Simulation summary

As1 Sb1 Se3 (space group #12) | r²SCAN+D3(BJ) | nearest-neighbor distance averaged over Se atoms: 2.581 Å